First-principles data

1. SrMgNiF6 (P-31c): r²SCAN+U B/G ratio 2.47, vl 5.55 km s⁻¹, transverse sound velocity 2.85 km s⁻¹, Debye velocity 3.19 km s⁻¹, TD 396 K, glass limit of κ_lat 1.1 W/(m K)
2. C3H8N10O4 (P-1): r²SCAN+rVV10 dE_g/dP -268 meV/GPa, calculated V(dE_g/dV) 3.61 eV, calculated direct-gap volume deformation potential aV 3.30 eV, B 13.5 GPa
3. Ba3CaRhO6 (R-3c): r2SCAN meta-GGA m(Rh) 0.54 Bohr magnetons
4. Al2Ti5N3 (R-3m): r2SCAN meta-GGA Al 3p PDOS per atom integrated over occupied states 2.3, Al 3p-band center vs. EF (occupied states) -2.93 eV, Ti 3d PDOS per atom integrated over occupied states 2.7, Ti 3d-band center vs. EF (occupied states) -2.72 eV, N 2p PDOS per atom integrated over occupied states 4.1, N 2p-band center vs. EF (occupied states) -5.54 eV
5. NiRhIr2 (I-4m2): r2SCAN meta-GGA electronic density of states at the Fermi level N(EF) 1.09 per eV per atom
6. C3H4N8O4 (P-1): r²SCAN+rVV10 shifted to the HSE06 gap refractive index at 29° from [001] at a wavelength of 589 nm 1.63, refractive index n at 36° from [010] (λ = 589 nm) 1.74, refractive index for 589 nm light polarised at an angle of 52° to the a-axis 1.90
7. KHg2VBr8 (P-1): r²SCAN+rVV10 m*_DOS (electrons) 16 m_0, effective density of states at the conduction band edge at room temperature 1.6e+21 cm⁻³, energy separation to the next conduction band of the same spin 0.70 eV, hole mass 7.1 m_0, valence-band density-of-states effective mass 4.9 m_0, VB effective density of states at room temperature 2.7e+20 cm⁻³
8. C7H7IN2O3 (P-1): r²SCAN+rVV10 effective mass of electrons 3.50 m_0
9. Co3Se2S2 (C2/m): r2SCAN meta-GGA electronic density of states at the Fermi level N(EF) 0.022 per eV per atom
10. Ca2MgRhO6 (P21/c): r2SCAN meta-GGA Mg quadrupolar coupling constant CQ (absolute value) 1.60 MHz, max. NQR freq. (Mg) 0.461 MHz, Vzz(Rh) -0.90 ×10²¹ V/m², asymmetry parameter η of the Rh EFG tensor 0.24
11. CaYPt2P2 (P-3m1): r2SCAN meta-GGA real part ε1 of the complex permittivity for 633 nm light -3.7, ε2 at 633 nm 8.9
12. Ni2IrSn4 (C2/m): r2SCAN meta-GGA C46 13.7 GPa
13. Sc3MgAg4 (P4/mmm): r2SCAN meta-GGA reflectivity (450 nm) 45 %, reflectivity (550 nm) 45 %, reflectivity (633 nm) 52 %, reflectivity (650 nm) 53 %
14. NiGa2O4 (P4122): r²SCAN+U C11 353 GPa, C12 120 GPa, C13 167 GPa, C33 299 GPa, C44 115 GPa, C66 68.2 GPa
15. MgNiPd4Ga2 (P4/mmm): r2SCAN meta-GGA Ni 3d PDOS per atom integrated over occupied states 8.9, Ni 3d-band center vs. EF (occupied states) -1.10 eV, Pd 4d PDOS per atom integrated over occupied states 9.4, Pd 4d-band center vs. EF (occupied states) -3.55 eV, Ga 4s PDOS per atom integrated over occupied states 1.3, Ga 4s-band center vs. EF (occupied states) -7.16 eV
16. Li4(BH4)(NH2)3 (I213): r2SCAN meta-GGA N quadrupolar coupling constant CQ (absolute value) 3.68 MHz, max. NQR freq. (N) 3.51 MHz
17. Pd2Pt3Cu2 (C2/m): r2SCAN meta-GGA total DOS at the Fermi energy calculated with SOC 0.95 per eV per atom
18. Gd2WO6 (P2/c): r2SCAN meta-GGA effective electron mass at 2° to the [10−1] direction 4.4 m_0, electron m* (∥ b) 5.5 m_0, effective electron mass at 21° to the [101] direction 8.2 m_0
19. AcPdRuO6 (P-31c): r2SCAN meta-GGA me* in the ab plane 12 m_0
20. Pd4In3Ga4 (Immm): r2SCAN meta-GGA unscreened Drude plasma energy 5.79 eV, minimum unscreened ħω_p over polarizations 5.35 eV, lowest plasmon energy 13.30 eV, plasmonic FOM (−Re ε/Im ε) at 633 nm 0.63, αs (opaque sample) 30 %, luminous transmittance T_lum for a 10 nm thin film 25 %
21. CaYAgTe3 (C2/m): r²SCAN+rVV10 shifted to the HSE06 gap calculated absorption onset energy minus bandgap 0.74 eV, photon energy at which the direct absorption coefficient reaches 10 μm⁻¹ 2.49 eV, linear absorption coefficient (direct transitions, 589 nm) 2.8 per μm, ideal solar cell efficiency for a 0.5 μm thick absorber with direct absorption only 14.7 %
22. NbRh2Pt (P4/mmm): r2SCAN meta-GGA Nb 4d partial density of states at the Fermi level per eV per Nb atom 0.27, Rh 4d partial density of states at the Fermi level per eV per Rh atom 0.93, Pt 5d partial density of states at the Fermi level per eV per Pt atom 0.61
23. Fe2HfSb (Fm-3m): r2SCAN meta-GGA volume-normalized absorption cross section of a small nanosphere in water (400–700 nm) 9.1 μm²/μm³, volume-normalized absorption cross section of a small nanosphere in water (700–1350 nm) 5.6 μm²/μm³
24. Mg5TiPd6 (Cmmm): r2SCAN meta-GGA volume-normalized absorption cross section of a small nanosphere in water (400–700 nm) 21 μm²/μm³, volume-normalized absorption cross section of a small nanosphere in water (700–1350 nm) 4.6 μm²/μm³